Calculated properties

NiCu5Al4 [Cm], (010) surface, 4.1 Å film | r2SCAN meta-GGA | DOS near EF (about ±0.2 eV) 0.479 states/eV per atom
As1 C1 Zr3 [Cmcm] | DFT (PBEsol) | DOS near EF (about ±0.2 eV) 0.400 states/eV per atom | polycrystalline shear modulus in the Voigt-Reuss-Hill approximation 98.68 GPa | E_Hill 246.1 GPa | Poisson's ratio (Hill) 0.247 | speed of sound (longitudinal, polycrystalline) 6.419 km s⁻¹ | transverse sound velocity vt of the polycrystalline aggregate 3.720 km s⁻¹
Al2 C4 Ta1 Ti1 [C2/m] | r2SCAN meta-GGA | DOS near EF (about ±0.2 eV) 0.297 states/eV per atom
BaMgGa3 [I-4m2], (100) surface, 9.0 Å film | r2SCAN meta-GGA | DOS near EF (about ±0.2 eV) 0.424 states/eV per atom
Nb1 Ni3, (0001)-oriented film, about 13 Å thick | HISS | DOS near EF (about ±0.2 eV) 0.292 states/eV per atom
Ag2Al [Cm], (010) surface, 7.3 Å film | HSE06 hybrid DFT (remark: doubtful) | DOS near EF (about ±0.2 eV) 0.240 states/eV per atom
(1 1 0)-oriented As1 Cu1 Zn1 surface [F-43m], 8.1 Å film | r²SCAN+rVV10 | DOS near EF (about ±0.2 eV) 0.164 states/eV per atom
Co1 Fe3 Ta2, (10-10)-oriented film, about 12 Å thick (on the ordered crystal's own axes), with Mo for the outermost Fe | HSE03 | DOS near EF (about ±0.2 eV) 0.633 states/eV per atom | spin polarization near EF 19.36 % | highest spin magnetic moment among all atomic sites 3.080 μ_B
(1 0 0)-oriented Ni1 P1 Ta1 surface [Pnma], 12.1 Å film | r2SCAN meta-GGA | DOS near EF (about ±0.2 eV) 0.543 states/eV per atom
(10-10)-oriented Al3 Cu2 Ni1 Zr3 surface [P-62m], 16.9 Å film | HSE06 hybrid DFT | DOS near EF (about ±0.2 eV) 0.346 states/eV per atom
Sc2ZrPd3 [P4/mmm] | r2SCAN meta-GGA | DOS near EF (about ±0.2 eV) 0.835 states/eV per atom
Ba3Al2Sn2, (100) film, about 11 Å thick, with In for the outermost Al | r2SCAN meta-GGA | DOS near EF (about ±0.2 eV) 1.012 states/eV per atom
Ba1 P1 Ru1 Zn1, (100)-oriented film, about 8 Å thick (on the ordered crystal's own axes) | TASK | DOS near EF (about ±0.2 eV) 0.424 states/eV per atom
(1 0 0)-oriented Ba1 Ni1 Si1 surface [P4/nmm], 6.0 Å film | r2SCAN meta-GGA | DOS near EF (about ±0.2 eV) 0.659 states/eV per atom
(1 1 0)-oriented L21 TaCo₂Al surface, 4.2 Å film | DFT (PBEsol) | DOS near EF (about ±0.2 eV) 1.105 states/eV per atom | highest spin magnetic moment among all atomic sites 0.000 μ_B
(11-20)-oriented Al1 C2 Ta2 Zr3 surface [P3m1], 6.3 Å film | DFT-LDA | DOS near EF (about ±0.2 eV) 0.741 states/eV per atom